α-cristobalite SiO2(101) with 4.9 single silanols per nm², etch step (*O)SiF3 + ClF3(g) → *OClF2 + SiF4(g) (ClF3 breaking the last Si-O back bond; once the site has reacted with 2 HF), 1.63 nm² cell | r2SCAN+rVV10 | highest occupied level of the slab relative to the vacuum level before reaction -8.26 eV | lowest unoccupied orbital energy of the initial slab on the absolute vacuum scale -1.62 eV | position of the slab's highest occupied electronic level after the step and loss of any gaseous product (vacuum level set to zero) -8.41 eV | vacuum-referenced energy of the slab's lowest unoccupied state after reaction and desorption of any volatile product -4.93 eV